Computed values

[r²SCAN] MgCuAu2 (P4/mmm): average imaginary part of the interband relative permittivity (800–2500 nm) = 12
[r²SCAN] Sc3NiRh2Ga3 (P-62m): EFG Vzz (Sc) = 1.67 ×10²¹ V/m², scandium electric field gradient (EFG) asymmetry parameter = 0.37, magnitude of the Sc quadrupole coupling constant = 8.91 MHz, highest nuclear quadrupole resonance frequency of scandium = 1.88 MHz, EFG Vzz (Ni) = 3.85 ×10²¹ V/m², nickel electric field gradient (EFG) asymmetry parameter = 0.00
[r2SCAN shifted to the HSE06 gap] ReP3 (Pnma): refractive index for 589 nm light polarised parallel to the a-axis = 3.89, nb(589 nm) = 4.61, real part of the refractive index for E ∥ c at 589 nm = 4.25
[r²SCAN] Ag2PbCuF8 (P-1): shortest Cu–F bond length = 1.89 Å, shortest Ag–F bond length = 2.11 Å, shortest Pb–F bond length = 2.39 Å
[HSE] Yb2RuOsO6 (C2/m): calculated Eg^dir = 0.51 eV
[r²SCAN] Ir3Zn8 (C2/m): reflectance at 450 nm = 42 %, reflectance at 550 nm = 48 %, reflectance at 633 nm = 52 %, reflectance at 650 nm = 52 %
[r2SCAN+rVV10] La4BiTeSe2 (P2/m): interband contribution to ε2 at 3 eV = 6.4, interband contribution to ε2 at 5 eV = 8.7
[r2SCAN+rVV10] K5NaO2Cl2 (Amm2): electron DOS mass mde = 0.43 m_e, conduction-band effective DOS at room temperature = 7.1e+18 cm⁻³, energy of the next conduction band above the lowest one = 1.84 eV, mh = 2.2 m_e, density of states effective mass of holes = 7.4 m_e, effective density of states in the valence band at room temperature = 5.1e+20 cm⁻³
[r²SCAN] Ti3MoC4 (I4/mmm): density of states at the Fermi energy = 0.28 per eV per atom
[r²SCAN] Sc5AsS4 (Immm): bulk modulus B0 = 102 GPa
[r²SCAN] La2Ir2Cu (Immm): interband contribution to ε2 at 3 eV = 17, interband contribution to ε2 at 5 eV = 9.2
[r²SCAN] SrLaRh2In4 (Amm2): atomic volume = 24 Å3/atom
[HSE] H2SO5 (Pbca): calculated Eg^dir = 7.36 eV, calculated E_gap with SO coupling = 7.26 eV
[r²SCAN] ScPtAl (Pnma): volume-specific absorption cross-section σ_abs/V of a small sphere in H₂O (400–700 nm) = 18 μm²/μm³, volume-specific absorption cross-section σ_abs/V of a small sphere in H₂O (700–1350 nm) = 5.7 μm²/μm³
[r2SCAN shifted to the HSE06 gap] BaPdO3 (P6_3cm): direct absorption edge (α = 1 μm⁻¹) = 3.67 eV, calculated onset energy in excess of the band gap Eg = 0.36 eV, direct absorption edge (α = 10 μm⁻¹) = 4.03 eV, linear absorption coefficient (direct transitions, 589 nm) = 0.00 per μm, ideal solar cell efficiency η (thickness L = 0.5 μm, direct absorption) = 0.6 %
[r²SCAN] LaIr5 (P6/mmm): real permittivity ε′ at 633 nm = -14, ε2 at 633 nm = 22
[r²SCAN] Na4AuTl (Fmmm): avg. Bader charge (Na) = 0.73 e, avg. Bader charge (Au) = -1.17 e, avg. Bader charge (Tl) = -1.74 e
[r²SCAN] CsCaHF2 (P4/mmm): calculated E_gap = 4.9 eV
[r²SCAN] BaAg2PdF6 (C2/m): elastic constant C44 = 18.4 GPa, elastic constant C55 = 22.0 GPa, elastic constant C66 = 12.8 GPa, elastic constant C15 = -18.1 GPa, elastic constant C25 = -10.6 GPa, elastic constant C35 = -14.6 GPa
[GW (G₀W₀@r2SCAN)] Al2GeO5 (Pnnm): calculated Eg^dir = 7.14 eV, VBM quasiparticle weight Z = 0.81, Z(CBM) = 0.86, calculated E_gap with SO coupling = 7.14 eV, calculated smallest direct gap including spin–orbit coupling (SOC) = 7.14 eV
[r2SCAN+rVV10] BaSn3S4 (Pm): avg. Bader charge (Ba) = 1.44 e, avg. Bader charge (Sn) = 0.98 e, avg. Bader charge (S) = -1.09 e
[r2SCAN shifted to the HSE06 gap] Tl2CeF6 (Immm): refractive index for 589 nm light polarised parallel to the a-axis = 1.86, nb(589 nm) = 1.97, real part of the refractive index for E ∥ c at 589 nm = 1.97
[r2SCAN+rVV10] Tl2PbZrS4 (C2/c): bulk modulus B0 = 49 GPa
[r2SCAN + SOC] Tl2PtBr2Cl2 (Pmm2): valence-band spin splitting = 0.00 meV, valence-band spin-splitting coefficient α = 0.06 eV Å, SOC-induced conduction-band spin splitting = 0.00 meV